Computed values

We ran DFT (r2SCAN) on a Ga atom (bonded to 4 O; 3.84 Å from the defect) at interstitial H (charge -1; as H on metal; nearest metals Zn at 1.8 Å, Zn at 2.0 Å, Ga at 2.0 Å, Ga at 2.8 Å and Zn at 3.1 Å) in a-InGaZnO4 (cooling rate 3 K/ps) (remark: not checked against measurements; a learned potential made the glass; usually not the lowest form at this charge; without the cell's charged background, about 0.2 eV higher per unit of positive charge; with the core hole its sign may differ) and found that its initial-state contribution to the Ga 1s binding energy shift from the average over Ga atoms in the defect-free film is -0.20 eV and its Ga 1s binding energy shift without final-state effects, relative to the same atom in the absence of the defect is -0.05 eV.